Simulation summary

tetragonal Zr<sub>5</sub>WZn<sub>2</sub> (space group I4/mmm, #139), -3% (110) biaxial strain, out-of-plane dimension fixed
functional: CHGNet 0.3.0 (machine-learned potential)
E(ε) − E(0): 24.49 meV/atom
avg. in-plane stress (+ = tension): -6.940 GPa

orthorhombic KCO<sub>2</sub>H (space group Cmcm, #63), -1% equibiaxial strain in (100)
functional: PET-OMat-S (machine-learned potential)
E(ε) − E(0): 0.335 meV/atom
avg. in-plane stress (+ = tension): -0.375 GPa

In5GaN2As4 (space group Cm), -2% biaxial strain in the (010) plane
functional: r2SCAN
E(ε) − E(0): 7.040 meV/atom
avg. in-plane stress (+ = tension): -2.453 GPa

cubic dinickel orthosilicate (space group Fd-3m, #227), +3% (001) biaxial strain, out-of-plane dimension fixed
functional: MACE-MPA-0 (machine-learned potential)
E(ε) − E(0): 26.53 meV/atom
avg. in-plane stress (+ = tension): 13.30 GPa

tetragonal Zr<sub>5</sub>Se<sub>4</sub> (space group I4/m, #87), uniaxially strained by +2% along [110]
functional: PET-MAD-S 1.6 (machine-learned potential)
E(ε) − E(0): 3.019 meV/atom
uniaxial stress (tension positive): 2.129 GPa

Mo2W2PdPt7 (space group Pmm2), +0.75% biaxial strain in the (001) plane
functional: PET-OMat-S (machine-learned potential)
E(ε) − E(0): 2.740 meV/atom
avg. in-plane stress (+ = tension): 3.754 GPa

orthorhombic V<sub>2</sub>WSi<sub>6</sub> (space group C222, #21), uniaxially strained by -2% along [001]
functional: r2SCAN+SOC
remark: doubtful
E(ε) − E(0): 7.018 meV/atom

orthorhombic ZrCuAl (space group Imma, #74), uniaxially strained by +3% along [010]
functional: EAM (force field)
E(ε) − E(0): 3.513 meV/atom
uniaxial stress (tension positive): 2.256 GPa

C14H4S12 (space group P21), -2.4% uniaxial strain along [100]
functional: rVV10
remark: doubtful: the cell isn't fully relaxed
E(ε) − E(0): 0.877 meV/atom
uniaxial stress (tension positive): -0.806 GPa

Ru2As3P (space group Pm), +2.4% biaxial strain in the (001) plane
functional: PBEsol
E(ε) − E(0): 20.87 meV/atom
avg. in-plane stress (+ = tension): 8.574 GPa

trigonal Ta<sub>3</sub>MoN<sub>2</sub> (space group P3m1, #156), -1.5% equibiaxial strain in (0001)
functional: PET-MAD-S 1.6 (machine-learned potential)
E(ε) − E(0): 6.320 meV/atom
avg. in-plane stress (+ = tension): -5.164 GPa

orthorhombic Na<sub>2</sub>CdBr<sub>4</sub> (space group Cmmm, #65), uniaxially strained by -2.25% along [001]
functional: SevenNet-l3i5 (machine-learned potential)
E(ε) − E(0): 1.347 meV/atom
uniaxial stress (tension positive): -0.627 GPa

orthorhombic Pb<sub>3</sub>CdSSe<sub>3</sub> (space group Imm2, #44), uniaxially strained by +1% along [100]
functional: rVV10
E(ε) − E(0): 0.505 meV/atom
uniaxial stress (tension positive): 0.572 GPa

trigonal Zr<sub>2</sub>TiSn<sub>2</sub>Se<sub>10</sub> (space group P3m1, #156), uniaxially strained by -2.4% along [1-100]
functional: rev-vdW-DF2
E(ε) − E(0): 4.496 meV/atom
uniaxial stress (tension positive): -2.312 GPa

hexagonal Sr<sub>3</sub>Sb<sub>2</sub>P (space group P-62m, #189), under +3.6% shear between [1-100] and [11-20]
functional: PET-MAD-S 1.6 (machine-learned potential)
E(ε) − E(0): 2.787 meV/atom
shearing stress: 0.709 GPa

AlB2-type MnB2 (space group P6/mmm), +1.12% shear strain between [1-100] and [0001]
functional: MACE-MPA-0 (machine-learned potential)
E(ε) − E(0): 0.537 meV/atom
shearing stress: 2.149 GPa

trigonal Mg<sub>4</sub>SnSiO<sub>8</sub> (space group P3m1, #156), uniaxially strained by +1% along [1-100]
functional: rigid-ion Morse (force field)
E(ε) − E(0): -0.405 meV/atom
uniaxial stress (tension positive): -0.833 GPa

tetragonal Fe<sub>4</sub>CoNi<sub>15</sub> (space group P4/mmm, #123), uniaxially strained by -3% along [110]
functional: MEAM (force field)
E(ε) − E(0): 8.962 meV/atom
uniaxial stress (tension positive): -8.986 GPa

hexagonal lanthanum sesquioxide, under +1.2% shear between [0001] and [1-100]
functional: WC
E(ε) − E(0): 0.542 meV/atom
shearing stress: 0.883 GPa

monoclinic In<sub>5</sub>GaAl<sub>2</sub>N<sub>2</sub>P<sub>6</sub> (space group Cm, #8), uniaxially strained by +2% along [001]
functional: PBEsol
E(ε) − E(0): 2.675 meV/atom
uniaxial stress (tension positive): 2.115 GPa

Co5Pd4Ni (space group P3m1), -1% uniaxial strain along [1-100]
functional: EAM (force field)
E(ε) − E(0): 0.643 meV/atom
uniaxial stress (tension positive): -1.609 GPa

Ta4Mo3Ir (space group Pmmm), +0.8% biaxial strain in the (001) plane
functional: PET-MAD-S 1.6 (machine-learned potential)
E(ε) − E(0): 2.171 meV/atom
avg. in-plane stress (+ = tension): 2.591 GPa

orthorhombic La<sub>2</sub>NiCu (space group Amm2, #38), under +4.5% shear between [100] and [001]
functional: PET-OMat-S (machine-learned potential)
E(ε) − E(0): 2.598 meV/atom
shearing stress: 0.786 GPa

Ba6ZrO8 (space group Fm-3m), +4.5% shear strain between [110] and [001]
functional: rigid-ion Morse (force field)
E(ε) − E(0): 3.374 meV/atom
shearing stress: 1.140 GPa

C12H8O4S4 (space group C2221), +1.2% biaxial strain in the (001) plane
functional: rVV10
E(ε) − E(0): 0.571 meV/atom
avg. in-plane stress (+ = tension): 0.652 GPa

cubic Cr<sub>3</sub>Ni (space group Pm-3n, #223), -0.5% equibiaxial strain in (001)
functional: PET-OMat-S (machine-learned potential)
E(ε) − E(0): 0.796 meV/atom
avg. in-plane stress (+ = tension): -2.219 GPa

trirutile MgBi<sub>2</sub>O<sub>6</sub>, uniaxially strained by -1.5% along [110]
functional: TM
E(ε) − E(0): 2.519 meV/atom
uniaxial stress (tension positive): -3.755 GPa

monoclinic HfZr<sub>3</sub>Se<sub>12</sub> (space group Cm, #8), +3% uniaxial deformation along [010], cell otherwise fixed
functional: SevenNet-0+D3(BJ) (machine-learned potential)
E(ε) − E(0): 5.345 meV/atom
uniaxial stress (tension positive): 2.450 GPa

PF3 (space group Ama2), -0.75% biaxial strain in the (100) plane
functional: rev-vdW-DF2
E(ε) − E(0): 0.581 meV/atom
avg. in-plane stress (+ = tension): -0.147 GPa

orthorhombic Ca<sub>3</sub>Mg (space group Cmcm, #63), +1.5% uniaxial deformation along [001], cell otherwise fixed
functional: MEAM (force field)
E(ε) − E(0): 1.030 meV/atom
uniaxial stress (tension positive): 0.580 GPa

tetragonal Sn<sub>8</sub>GePb<sub>7</sub> (space group P-4, #81), -1.6% equibiaxial strain in (110)
functional: r2SCAN
remark: doubtful
E(ε) − E(0): 3.931 meV/atom

monoclinic Ru<sub>6</sub>Cu<sub>2</sub>IrCo<sub>6</sub> (space group Cm, #8), uniaxially strained by -1.6% along [001]
functional: PET-OMat-S (machine-learned potential)
remark: not the ground state
E(ε) − E(0): 3.553 meV/atom
uniaxial stress (tension positive): -5.713 GPa